First-principles data

HSE gives the S(F) defect in Sr₃B₆O₁₁F₂ (space group P2₁, monoclinic) (position 2a, x/a = 0.37, y/b = 0.92, z/c = 0.39) a transition level above valence band (0/-1) of 2.85 eV and a transition level below conduction band (0/-1) of 4.39 eV.